Calculated properties

GGA-PBEsol gives the (001) face of body-centered cubic Mo (film thickness 11.0 Å) an electronic density of states near the Fermi level (within about 0.2 eV) of 0.954 states/eV per atom.

GGA-PBEsol gives the (11-20) face of MgPb2 (#187) (film thickness 5.2 Å) an average distance from each atom to its closest neighbor of 3.115 angstrom, a slab thickness between the outermost nuclei of 3.174 angstrom and a minimum distance between any two atoms of 3.031 angstrom.

r²SCAN gives a (110) slab of IrCoAl2 (approx. thickness 8 Å, Ti instead of the outermost Al) an electronic density of states near the Fermi level (within about 0.2 eV) of 0.751 states/eV per atom.

r²SCAN predicts that the (100) face of In3NAs2 (#119) (film thickness 4.1 Å) has an average distance from each atom to its closest neighbor of 2.344 angstrom, a slab thickness between the outermost nuclei of 3.928 angstrom and a minimum distance between any two atoms of 2.065 angstrom.

GGA-PBE predicts that the (11-20) face of ferroelectric LiNbO3 (film thickness 10.4 Å) has an average distance from each atom to its closest neighbor of 1.883 angstrom, a slab thickness between the outermost nuclei of 9.789 angstrom and a minimum distance between any two atoms of 1.776 angstrom.

PET-OMat-S (machine-learned potential) gives Ga3In2AsSb4 (#8) a V/N of 31.1 Å3/atom.

GGA-PBE gives BaSrCa2Ti4O12 (#139) (remark: doubtful) a hole conductivity effective mass (directional harmonic mean) of 1.211 m_e.

GGA-PBEsol predicts that the (100) face of Mn2Au5 (#12) (film thickness 4.5 Å) has a surface formation energy of 1.49 J/m^2.